Calculated properties

With PBE+D3(BJ), we obtain for a substitutional Bi impurity at the Se site (Bi_{Se}) in NbMoS3Se [P3m1] (site fraction 1/4) a density of states within about 0.4 eV of the Fermi level of 0.283 states/eV per atom.

With PBE, we obtain for YScInN3 [I4mm] (remark: doubtful) a static dielectric constant of 122.